According to HSE06, WCuAl (space group Imma) has a density of states within about 0.2 eV of the Fermi energy of 0.183 states/eV per atom, an arithmetic mean of the Voigt and Reuss shear moduli of 131.8 GPa, an E_VRH of 328.3 GPa, a Poisson's ratio (Voigt–Reuss–Hill average) of 0.246, a polycrystalline longitudinal sound velocity of 5.865 km/s and a transverse elastic wave velocity in the polycrystal of 3.405 km/s. According to PBEsol, CoAl3 (space group P63/mmc) (+0.75% uniaxial strain along [0001]) has a density of states within about 0.2 eV of the Fermi energy of 0.209 states/eV per atom, an energy relative to the unstrained structure of 0.697 meV per atom and a uniaxial stress (tension positive) of 2.107 GPa. According to r²SCAN+rVV10, Ta2TiSiC4 (space group P3m1) has a density of states within about 0.2 eV of the Fermi energy of 0.457 states/eV per atom. At the SOGGA level, rhombohedral PrCuO3 (space group R-3c, no. 167) shows a density of states within about 0.2 eV of the Fermi energy of 1.601 states/eV per atom, a spin polarization near E_F of 75.33 % and a largest atomic spin magnetic moment of 1.499 Bohr magnetons. At the PBEsol level, Pd4InSn2Sb (space group I4/mmm) (on the lattice of Au4InSn2Sb) (remark: doubtful) shows a density of states within about 0.2 eV of the Fermi energy of 0.606 states/eV per atom. According to r2SCAN, monoclinic Nb2InO6 (space group C2/m, no. 12) (under 16 GPa) has a density of states within about 0.2 eV of the Fermi energy of 0.582 states/eV per atom. According to LDA, trigonal IrCo4Ni3 (space group P3m1, no. 156) has a density of states within about 0.2 eV of the Fermi energy of 1.320 states/eV per atom, a spin polarization near E_F of -47.25 % and a largest atomic spin magnetic moment of 1.642 Bohr magnetons. According to LDA, tetragonal InSnSb (space group I4mm, no. 107) has a density of states within about 0.2 eV of the Fermi energy of 0.541 states/eV per atom and an average Fermi velocity of 10.36 10⁵ m/s. At the PBEsol level, rhombohedral TiMo3 (space group R-3m, no. 166) (+3% biaxial strain parallel to (11-20)) shows a density of states within about 0.2 eV of the Fermi energy of 0.813 states/eV per atom, an average Fermi velocity of 5.226 10⁵ m/s, an energy relative to the unstrained structure of 26.59 meV per atom and an average in-plane stress (tensile positive) of 9.064 GPa. According to PBEsol, orthorhombic Pt5Ru (space group Cmmm, no. 65) has a density of states within about 0.2 eV of the Fermi energy of 1.537 states/eV per atom. At the PBEsol level, cubic CrI3 (space group Pm-3m, no. 221) shows a density of states within about 0.2 eV of the Fermi energy of 1.672 states/eV per atom, an average Fermi velocity of 2.392 10⁵ m/s and a spin polarization near E_F of 28.10 %. According to PBEsol, tetragonal Ca2MgAg4Zn3 (space group P-4m2, no. 115) has a density of states within about 0.2 eV of the Fermi energy of 0.428 states/eV per atom. According to r2SCAN, tetragonal Mn4NiAl5 (space group P4/mmm, no. 123) has a density of states within about 0.2 eV of the Fermi energy of 0.466 states/eV per atom, a spin polarization near E_F of -25.56 % and a largest atomic spin magnetic moment of 2.849 Bohr magnetons. According to r²SCAN+rVV10, orthorhombic PdAu5Cu4 (space group Cmmm, no. 65) has a density of states within about 0.2 eV of the Fermi energy of 0.261 states/eV per atom. According to PBEsol, Mo2RhPt (space group Cmmm) has a density of states within about 0.2 eV of the Fermi energy of 0.754 states/eV per atom, an average Fermi velocity of 4.524 10⁵ m/s, an arithmetic mean of the Voigt and Reuss shear moduli of 168.0 GPa, an E_VRH of 424.4 GPa, a Poisson's ratio (Voigt–Reuss–Hill average) of 0.263 and a polycrystalline longitudinal sound velocity of 6.125 km/s. At the optB88-vdW level, orthorhombic Ag3Al5 (space group Pmmm, no. 47) (in the unit cell of Ag3Sn5) shows a density of states within about 0.2 eV of the Fermi energy of 0.454 states/eV per atom. At the HISS level, tetragonal Mo2Al3 (space group I4/mmm, no. 139) (-2.4% biaxial strain parallel to (001)) shows a density of states within about 0.2 eV of the Fermi energy of 0.293 states/eV per atom and an average in-plane stress (tensile positive) of -8.672 GPa. According to vdW-DF-cx, tetragonal VZnBi (space group I4/mmm, no. 139) (remark: doubtful: the average over energy may be far from the value at the Fermi level itself, and can even change the other way) has a density of states within about 0.2 eV of the Fermi energy of 0.695 states/eV per atom. According to BEEF-vdW, tetragonal V8Zn (space group I4/mmm, no. 139) (+1% [100] uniaxial strain) (remark: doubtful: the average over energy may be far from the value at the Fermi level itself, and can even change the other way) has a density of states within about 0.2 eV of the Fermi energy of 1.254 states/eV per atom. According to PBEsol, Zr8Mo (space group I4/mmm) has a density of states within about 0.2 eV of the Fermi energy of 1.542 states/eV per atom. At the r²SCAN-L level, tetragonal CsRbNbCl4Br2 (space group I-4m2, no. 119) shows a density of states within about 0.2 eV of the Fermi energy of 1.271 states/eV per atom. At the SCAN+rVV10 level, rhombohedral AgSb2Se4 (space group R-3m, no. 166) (in the unit cell of AgSb2Te4) shows a density of states within about 0.2 eV of the Fermi energy of 0.462 states/eV per atom. According to AM05, Ti2GaN (space group P63/mmc) (-0.8% uniaxial strain along [1-100]) has a density of states within about 0.2 eV of the Fermi energy of 0.403 states/eV per atom. At the r²SCAN+D3(BJ) level, monoclinic ZrMoSe4 (space group Cm, no. 8) (in the unit cell of TiMoSe4) shows a density of states within about 0.2 eV of the Fermi energy of 0.408 states/eV per atom. According to PBEsol, V2Al5Fe (space group Cmmm) (at 10 GPa) has a density of states within about 0.2 eV of the Fermi energy of 0.761 states/eV per atom, a spin polarization near E_F of 1.46 % and a largest atomic spin magnetic moment of 2.265 Bohr magnetons. At the SCAN+rVV10 level, tetragonal Nb5Mo (space group P4/mmm, no. 123) shows a density of states within about 0.2 eV of the Fermi energy of 1.124 states/eV per atom. According to HSE06, VNb7 (space group P4/mmm) has a density of states within about 0.2 eV of the Fermi energy of 1.242 states/eV per atom. At the vdW-DF-cx level, monoclinic HfNiSi3 (space group P2/m, no. 10) (+0.8% biaxial strain parallel to (100)) shows a density of states within about 0.2 eV of the Fermi energy of 0.193 states/eV per atom. At the WC level, rhombohedral TiNb2Ir4Al (space group R-3m, no. 166) shows a density of states within about 0.2 eV of the Fermi energy of 0.750 states/eV per atom. At the r2SCAN level, monoclinic AlRh (space group C2/m, no. 12) shows a density of states within about 0.2 eV of the Fermi energy of 0.483 states/eV per atom. At the PBEsol+SOC level, Co2NiAl (space group P4/mmm) shows a density of states within about 0.2 eV of the Fermi energy of 1.193 states/eV per atom, a largest atomic spin magnetic moment of 1.373 Bohr magnetons and a largest absolute orbital contribution to an atom's magnetic moment of 0.078 Bohr magnetons. According to LDA, tetragonal BaMgIn3 (space group I-4m2, no. 119) (under 3 GPa) has a density of states within about 0.2 eV of the Fermi energy of 0.305 states/eV per atom.